At the r2SCAN+rVV10 shifted to the HSE06 gap level, Br7K3Pu [Cm] shows a direct absorption onset at α = 10 μm⁻¹ of 1.26 eV and a maximum theoretical PV efficiency for a 0.5-micrometer-thick absorber (direct absorption only) of 23.7 %.